gaseous C2F5Cl⁻, doublet, much stretched, anion of: chloropentafluoroethane; ωB97X-D3(BJ); highest fluorine atomic spin population (Hirshfeld) 0.06; minimum Hirshfeld atomic spin population ρ_s(C) 0.05; highest carbon atomic spin population (Hirshfeld) 0.53; Hirshfeld N_α − N_β for the Cl atom 0.27
gaseous SnF3Cl⁻, doublet, anion of: chlorotrifluorotin; ωB97X-D3(BJ); highest fluorine atomic spin population (Hirshfeld) 0.14; Hirshfeld N_α − N_β for the Cl atom 0.24
gaseous WF5(NHMe)⁺, doublet, cation of: pentafluoro(methylamido)tungsten; ωB97X-D3(BJ) (remark: the ion is at best metastable); highest fluorine atomic spin population (Hirshfeld) 0.01; Hirshfeld spin population on the methylamido ligand 0.94
gaseous ZrF4(PMe3)⁻, doublet, anion of: tetrafluoro(trimethylphosphine)zirconium; ωB97X-D3(BJ) (remark: the ion is at best metastable); highest fluorine atomic spin population (Hirshfeld) 0.05; Hirshfeld spin on the P(CH3)3 fragment 0.13
gaseous RhF2(NH2)⁺, quartet, cation of: amidodifluororhodium; ωB97X-D3(BJ) (remark: a ground state's spin is unsure); highest fluorine atomic spin population (Hirshfeld) 0.28; Hirshfeld ρ_spin(NH2) 0.84
gaseous TaF5(thf)⁻, doublet, anion of: pentafluoro(tetrahydrofuran)tantalum; ωB97X-D3(BJ); highest fluorine atomic spin population (Hirshfeld) 0.06; Hirshfeld spin population on the tetrahydrofuran ligand 0.04
gaseous TaF4(NHMe)⁻, doublet, anion of: tetrafluoro(methylamido)tantalum; ωB97X-D3(BJ); highest fluorine atomic spin population (Hirshfeld) 0.06; Hirshfeld spin population on the methylamido ligand 0.07
gaseous RuF3(OH), name: trifluoro(hydroxo)ruthenium; ωB97X-D3(BJ) (remark: a ground state's spin is unsure); highest fluorine atomic spin population (Hirshfeld) 0.23; Hirshfeld fragment spin population ρ_spin of the hydroxo ligand 0.33
gaseous RuF3(NH2), name: amidotrifluororuthenium; ωB97X-D3(BJ) (remark: a ground state's spin is unsure); highest fluorine atomic spin population (Hirshfeld) 0.20; Hirshfeld ρ_spin(NH2) 0.50